Calculated properties

Calculations on an O atom (bonded to 1 In, 1 Ga and 2 Zn; 3.44 Å from the defect) at an O vacancy (charge 0; the missing O was bonded to 3 In and 1 Ga; nearest metals In at 1.9 Å, In at 2.1 Å, In at 2.3 Å, Ga at 2.9 Å and Zn at 3.3 Å) in amorphous In-Ga-Zn oxide (In:Ga:Zn = 3:1:2) with LAK on r2SCAN geometries (remark: such values missed their lab check; a learned potential made the glass) yield a ¹⁷O quadrupolar coupling constant C_Q of -3.34 MHz.

With rev-vdW-DF2, we obtain for Zr substituting for one Cu atom in the first layer of the Cu(100) surface a z(Zr) − z(top atoms of clean surface) of 0.40 Å, a Zr displacement from the ideal lattice site of 0.40 Å, a closest zirconium–copper contact distance of 2.64 Å, an AIM atomic charge q_Zr of 1.29 e and a maximum host-atom displacement of 0.08 Å.

Calculations on SiH3CH3(ads) → SiH2CH3(ads) + H(ads) on iPr-amd-precovered (1.3 nm⁻²) Ni/Si-terminated NiSi(111) (1.54 nm² cell, iPr-amd: N,N'-diisopropylacetamidinate) with harmonic transition-state theory on optB88-vdW//rev-vdW-DF2 (remark: the same calculation in rev-vdW-DF2 missed its lab check on clean surfaces' barriers; only an estimate, as no saddle converged) yield a log10 of the backward rate constant in site⁻¹ s⁻¹ at 300 °C and unit coverages of 2.2 and a decadic logarithm of the reactive sticking coefficient at 300 °C in the absence of blocking by the layer of -1.9.

Calculations on the aqueous cleavage of the Si-P bond of SiH2(OH)-PH2 (a cluster model of phosphorus-doped silicon) by HF with H3O⁺ (3 further explicit waters, etchant at 1 mol/L, its parts already together, associative path) with LC-ωPBE-D3(BJ)/SMD//B3LYP-D4 (remark: this method missed its lab check) yield a Gibbs energy of the fourth transition state relative to the separated reactants (Si-P breaks, Si-O breaks and H transfer, 25 °C) of -4.5 kJ/mol and a free energy of the product complex with respect to the isolated reactants at 25 °C of -62.3 kJ/mol.

Calculations on a surface Rh atom (bonded to H and 9 Rh; level with the adsorbate-free surface's top heavy atom; one of 2 alike) beside reacted MeSH (split into CH3S (on Rh) and H (on Rh)) on clean Rh(111) (coverage 1.01 per nm²) with RPBE ΔSCF on r2SCAN+rVV10 geometries (remark: its lab check passed, but had no case like this; other products may be lower) yield a Rh 3d5/2 core-level binding energy (CLBE, Fermi-level reference, aligned to one measured peak) of 306.82 eV and a ΔBE(Rh 3d5/2) vs. the substrate peak of -0.40 eV.

Calculations on an O atom (bonded to 1 Ga and 2 Zn; 2.75 Å from the defect) at an O vacancy holding two H (charge 0; as two H on metals; the missing O was bonded to 1 Ga and 3 Zn; nearest metals Ga at 1.6 Å, Zn at 2.1 Å, Zn at 2.2 Å, Zn at 3.0 Å and Zn at 3.5 Å) in amorphous gallium-zinc oxide (1:5 Ga:Zn) with LAK on r2SCAN geometries (remark: such values missed their lab check; a learned potential made the glass; includes a lasting rearrangement of the glass; the sign means little, as η is near 1) yield a ¹⁷O quadrupolar coupling constant C_Q of 4.36 MHz.

With HISS, we obtain for the In–H complex (In_Hf–H_i) in m-hafnium dioxide (net spin 0 μB at charge 0 and 1 μB at charge -1) (remark: one charge is never the lowest (negative U); from an extrapolated curve; such barriers missed their lab check, and real ones can be far lower) a classical barrier for electron capture at charge state 0 (configuration-coordinate diagram) of 0.17 eV and a Marcus barrier for conduction-band electron capture by the 0 charge state of 0.18 eV.

Calculations on the F–Hf complex (F_O–Hf_Al) in theta-aluminium oxide (in its lowest form at each charge) with HSE06 hybrid DFT (remark: not checked against measurements) yield an Ω_rel for q = -1 with E_F at the valence-band maximum of 15.2 Å^3 and a relaxation volume in charge state -1 with the Fermi level at the conduction band minimum of 8.0 Å^3.

Calculations on substitutional Sc on the Ce site in ceria (cerium(IV) oxide) (Fm-3m) (net spin 1 μB at charge 0 and 0 μB at charge -1) with r2SCAN + one-dimensional multiphonon theory with HSE06 coupling (remark: from an extrapolated curve; such values missed their lab check badly, and real capture can be far faster) yield a hole capture cross-section σ_p at room temperature via direct multiphonon emission, defect charge q = -1 before capture of 1.2e-15 cm².

Calculations on the Mn–vacancy complex (Mn_Ga–V_Ga) in wurtzite gallium mononitride (P63mc) (charge -3, spin 2, about Cs symmetry, nucleus: Mn with 4 N at 1.83 to 2.07 Å, part of the defect and with the most spin) with DD-PBE0 on HSE06 geometries (remark: not checked against measurements; may be spin-contaminated) yield an e²Qq/h (⁵⁵Mn) of -30.9 MHz.

Calculations on Ca on Ga's site next to a vacancy of O in beta-Ga2O3 (C2/m) (on the Ga site with 4 O neighbours at a mean 1.84 Å and the O site with 3 Ga neighbours at a mean 1.91 Å, net spin 2 μB at charge +3 and 1 μB at charge +2) with r2SCAN meta-GGA (remark: one charge would lose its carrier to a band; the host also self-traps holes; from an extrapolated curve; such barriers missed their lab check, and real ones can be far lower) yield a height of the crossing point above the initial-state minimum in the configuration coordinate diagram, hole capture at q = +2 of 0.46 eV and a Marcus activation energy for hole capture by the defect in charge state +2 of 0.44 eV.

With r2SCAN on HSE06 geometries, we obtain for Cr on Hf's site in HfZrO4 (Pc) (polar orthorhombic phase, Hf and Zr in alternate (001) planes, charge +1, spin 1/2, about C1 symmetry, nucleus: O with 1 Cr at 1.61 Å, 1 Hf at 2.61 Å and 1 Zr at 2.70 Å, 1.61 Å from the atom with the most spin) (remark: may be spin-contaminated) a ¹⁷O nuclear quadrupole coupling e²Qq/h of 1.07 MHz and a spin-up minus spin-down electron count in the atom's Voronoi cell of -0.163 electrons.